[CCSD(T)//ωB97X-D3(BJ)] ClF₄⁺ formation from gas-phase ClF₅ (e⁻ + ClF₅ → ClF₄⁺ + F + 2e⁻) (remark: not checked against measurements): 0 K thermochemical limit for the reaction = 12.76 eV
[PBE0-D3(BJ)//ωB97X-D3(BJ)] the gas-phase ion-pair formation e⁻ + CF2BrI → CF2I⁺ + Br⁻ + e⁻ (remark: not checked against measurements): 0 K thermochemical limit for the reaction = 7.50 eV
[B2GP-PLYP-D3(BJ)//ωB97X-D3(BJ)] gas-phase reaction e + CH₂FCl → CHFCl + H⁺ + 2e (remark: this method's mean absolute error is over its lab check's limit): 0 K thermochemical limit for the reaction = 17.68 eV
[r2SCAN-D4//ωB97X-D3(BJ)] GaH₂(CO)⁺ formation from gas-phase GaH₃(CO) (e⁻ + GaH₃(CO) → GaH₂(CO)⁺ + H + 2e⁻) (remark: not checked against measurements): 0 K thermochemical limit for the reaction = 10.04 eV
[ωB97M-V//ωB97X-D3(BJ)] gas-phase dissociative ionization e⁻ + SnMe3(OMe) → SnMe2(OMe) + CH3⁺ + 2 e⁻ (remark: not checked against measurements): 0 K thermochemical limit for the reaction = 12.68 eV
[PBE0-D3(BJ)//ωB97X-D3(BJ)] gas-phase dissociative ionization e⁻ + Ta(NtBu)(NH2) → Ta(NH2) + NtBu⁺ (rearranged) + 2 e⁻ (remark: not checked against measurements): 0 K thermochemical limit for the reaction = 11.72 eV
[r2SCAN-D4//ωB97X-D3(BJ)] gas-phase dissociative electron attachment e⁻ + Ti(NH2)2(NMe2) → Ti(NH2)2⁻ + NMe2 (remark: not checked against measurements): 0 K thermochemical limit for the reaction = 3.24 eV
[ωB97M-V//ωB97X-D3(BJ)] gas-phase dissociative ionization e⁻ + SiPh(OMe) → Si(OMe) + Ph⁺ + 2 e⁻ (remark: not checked against measurements): 0 K thermochemical limit for the reaction = 11.83 eV
[B2GP-PLYP-D3(BJ)//ωB97X-D3(BJ)] gas-phase dissociative electron attachment e⁻ + Hf(OMe)4(NCMe) → Hf(OMe)4⁻ + MeCN, NCMe: acetonitrile (remark: not checked against measurements): 0 K thermochemical limit for the reaction = 1.15 eV
[r2SCAN-D4//ωB97X-D3(BJ)] reaction CrOCl₃(g) + e⁻ → CrCl₃⁺(g) + O⁻(g) + e⁻ (remark: not checked against measurements): 0 K thermochemical limit for the reaction = 12.96 eV
[B2GP-PLYP-D3(BJ)//ωB97X-D3(BJ)] the gas-phase ion-pair formation e⁻ + n-C6H14 → nPr⁺ (rearranged) + nPr⁻ + e⁻, parent molecule: hexane (remark: not checked against measurements): 0 K thermochemical limit for the reaction = 10.95 eV
[CCSD(T)//ωB97X-D3(BJ)] gas-phase reaction e + WOS → WS + O⁺ + 2e (remark: not checked against measurements; some of this molecule's thresholds have a large triples correction; a ground state's spin is unsure): 0 K thermochemical limit for the reaction = 20.46 eV
[ωB97M-V//ωB97X-D3(BJ)] the gas-phase dissociative electron attachment e⁻ + CoF(NH2) → Co(NH2)⁻ + F (remark: not checked against measurements): 0 K thermochemical limit for the reaction = 4.47 eV
[r2SCAN-D4//ωB97X-D3(BJ)] the gas-phase dissociative electron attachment e⁻ + RuF6 → RuF5⁻ + F (remark: not checked against measurements; a ground state's spin is unsure): 0 K thermochemical limit for the reaction = -1.83 eV
[CCSD(T)//ωB97X-D3(BJ)] gas-phase ion-pair production with cation rearrangement (e⁻ + ZnCl(O₂CH) → ZnCl⁻ + O₂CH⁺ + e⁻) (remark: not checked against measurements): 0 K thermochemical limit for the reaction = 10.01 eV
[ωB97M-V//ωB97X-D3(BJ)] the gas-phase dissociative electron attachment e⁻ + CH2FCN → CHFCN + H⁻, parent molecule: fluoroacetonitrile (remark: not checked against measurements): 0 K thermochemical limit for the reaction = 3.12 eV
[ωB97M-V//ωB97X-D3(BJ)] the gas-phase dissociative ionization e⁻ + Mo(CO)6 → Mo(CO)5⁺ + CO + 2 e⁻ (remark: not checked against measurements; far from the other functionals): 0 K thermochemical limit for the reaction = 9.43 eV
[CCSD(T)//ωB97X-D3(BJ)] dissociative electron attachment to gas-phase ScBr₂(NH₂) forming NH₂⁻ and ScBr₂ (remark: not checked against measurements): 0 K thermochemical limit for the reaction = 3.91 eV
[CCSD(T)//ωB97X-D3(BJ)] loss of H⁻ from AlH₂(NH₂) on gas-phase electron attachment to leave neutral AlH(NH₂) (remark: not checked against measurements): 0 K thermochemical limit for the reaction = 2.93 eV
[PBE0-D3(BJ)//ωB97X-D3(BJ)] the gas-phase dissociative ionization e⁻ + AlMe(OSiMe3) → Al(OSiMe3)⁺ + CH3 + 2 e⁻ (remark: not checked against measurements): 0 K thermochemical limit for the reaction = 9.91 eV
[r2SCAN-D4//ωB97X-D3(BJ)] gas-phase dissociative electron attachment e⁻ + SnMe3(CH2tBu) → SnMe3⁻ + CH2tBu (remark: not checked against measurements): 0 K thermochemical limit for the reaction = 1.06 eV
[CCSD(T)//ωB97X-D3(BJ)] loss of I⁻ from CHBrI on gas-phase electron attachment to leave neutral CHBr (remark: not checked against measurements; a ground state's spin is unsure; spin-contaminated): 0 K thermochemical limit for the reaction = -0.58 eV
[r2SCAN-D4//ωB97X-D3(BJ)] the gas-phase ion-pair formation e⁻ + GeH(CF3) → Ge(CF3)⁺ (rearranged) + H⁻ + e⁻ (remark: not checked against measurements): 0 K thermochemical limit for the reaction = 9.54 eV
[PBE0-D3(BJ)//ωB97X-D3(BJ)] reaction SnHBr₂(g) + e⁻ → SnHBr⁺(g) + Br⁻(g) + e⁻ (remark: not checked against measurements): 0 K thermochemical limit for the reaction = 7.62 eV
[PBE0-D3(BJ)//ωB97X-D3(BJ)] loss of F⁻ from AsOF₃ on gas-phase electron attachment to leave neutral AsOF₂ (remark: not checked against measurements): 0 K thermochemical limit for the reaction = 0.92 eV
[ωB97M-V//ωB97X-D3(BJ)] the gas-phase dissociative ionization e⁻ + Hf(NEtMe)2 → Hf(NEtMe)⁺ + NEtMe + 2 e⁻ (remark: not checked against measurements): 0 K thermochemical limit for the reaction = 9.59 eV
[r2SCAN-D4//ωB97X-D3(BJ)] the gas-phase dissociative electron attachment e⁻ + TaO(OMe)3 → Ta(OMe)3⁻ + O (remark: not checked against measurements): 0 K thermochemical limit for the reaction = 8.43 eV
[ωB97M-V//ωB97X-D3(BJ)] the gas-phase ion-pair formation e⁻ + NbCl4(NHMe) → NbCl3(NHMe)⁺ + Cl⁻ + e⁻ (remark: not checked against measurements): 0 K thermochemical limit for the reaction = 6.65 eV
[ωB97M-V//ωB97X-D3(BJ)] reaction ClF₅(g) + e⁻ → ClF₄⁺(g) + F⁻(g) + e⁻ (remark: not checked against measurements): 0 K thermochemical limit for the reaction = 9.41 eV
[ωB97M-V//ωB97X-D3(BJ)] gas-phase reaction e + AlCl₂(NC₄H₈) → AlCl(NC₄H₈) + Cl⁺ + 2e, ligand: pyrrolidino (remark: not checked against measurements): 0 K thermochemical limit for the reaction = 18.19 eV
[B2GP-PLYP-D3(BJ)//ωB97X-D3(BJ)] the gas-phase ion-pair formation e⁻ + ZnCl(hfac) → Zn(hfac)⁺ + Cl⁻ + e⁻, hfac: hexafluoroacetylacetonato (remark: not checked against measurements): 0 K thermochemical limit for the reaction = 8.73 eV
[r2SCAN-D4//ωB97X-D3(BJ)] the gas-phase dissociative ionization e⁻ + Co(CO)2(NO) → Co(CO)2 + NO⁺ + 2 e⁻ (remark: not checked against measurements; the double hybrid and the other functionals disagree): 0 K thermochemical limit for the reaction = 12.03 eV